According to r2SCAN, an In atom (bonded to 5 O; 2.83 Å from the defect) at an O vacancy holding two H (charge 0; as two H on metals; the missing O was bonded to 2 In and 2 Zn; nearest metals Zn at 2.1 Å, Zn at 2.1 Å, In at 2.2 Å, In at 2.8 Å and Zn at 3.2 Å) in amorphous indium zinc oxide with an atomic In:Zn ratio of 1:5 (remark: not checked against measurements; a learned potential made the glass; with the core hole its sign may differ) has an initial-state In 1s binding energy relative to the average for indium in the defect-free film of 0.47 eV and an initial-state In 1s core-level binding energy shift relative to the same atom in the defect-free structure of 0.16 eV.